First-principles data

When Cu migration by the interstitial mechanism in Ti2AlN in P63/mmc is calculated with optB86b-vdW on r²SCAN geometries (remark: not checked against measurements), the migration barrier (within the (001) plane) is 0.58 eV, the upper bound on the migration barrier (in all three dimensions) is 6.28 eV and the solution energy at the highest saddle (against bulk Cu) is 1.72 eV.
We ran RPBE on diffusion of the interstitial O in bulk Al3Sc (remark: the same calculation in r2SCAN missed its lab check) and found that its migration barrier is 0.52 eV.